Computed values

PBE run on Ce2CoAgIn in Pmc2_1, #26 finished: mean density of states in a window of roughly ±0.2 eV centred on E_F = 1.859 states/eV per atom, highest spin moment of any atom = 0.136 μ_B
optB86b-vdW run on β-MnO2 in P4_2/mnm, #136 (remark: not the ground state; doubtful) finished: mean density of states in a window of roughly ±0.2 eV centred on E_F = 0.184 states/eV per atom, spin polarisation of the electronic states near the Fermi level = 30.55 %
PBEsol run on W2MoGeSi5 in Cm, #8, under biaxial strain of +2% in the (001) plane finished: mean density of states in a window of roughly ±0.2 eV centred on E_F = 0.123 states/eV per atom, energy relative to the unstrained structure = 17.90 meV/atom, average of the two in-plane principal stresses (tension taken as positive) = 10.05 GPa
r²SCAN+rVV10 run on Bi2Cd in I4/mmm, #139, fixed Bi2Pd cell finished: mean density of states in a window of roughly ±0.2 eV centred on E_F = 0.457 states/eV per atom, Fermi-surface average of v_F = 10.77 10⁵ m/s
r2SCAN run on rock salt TiN finished: mean density of states in a window of roughly ±0.2 eV centred on E_F = 0.405 states/eV per atom, Fermi-surface average of v_F = 7.415 10⁵ m/s
LDA run on Ta3Si4As2 in C222, #21 finished: mean density of states in a window of roughly ±0.2 eV centred on E_F = 0.370 states/eV per atom
PBEsol run on Nb2Se5 in I4/mmm, #139 finished: mean density of states in a window of roughly ±0.2 eV centred on E_F = 0.549 states/eV per atom
rSCAN run on Au2In3Sn in R3m, #160 finished: mean density of states in a window of roughly ±0.2 eV centred on E_F = 0.341 states/eV per atom
PBEsol run on FeSe, isolated sheet, in-plane strain: -1.5%, biaxial (remark: doubtful) finished: mean density of states in a window of roughly ±0.2 eV centred on E_F = 0.736 states/eV per atom
PBEsol run on PtIrSi in Pm, #6 finished: mean density of states in a window of roughly ±0.2 eV centred on E_F = 0.586 states/eV per atom
PBE run on TaNbW2C4 in P2/m, #10, (100) plane strained biaxially by +1%, remaining dimensions unchanged finished: mean density of states in a window of roughly ±0.2 eV centred on E_F = 0.426 states/eV per atom, energy relative to the unstrained structure = 5.033 meV/atom, average of the two in-plane principal stresses (tension taken as positive) = 7.427 GPa
LDA run on Sc2Bi2As3Cl3 in C2/m, #12 finished: mean density of states in a window of roughly ±0.2 eV centred on E_F = 0.146 states/eV per atom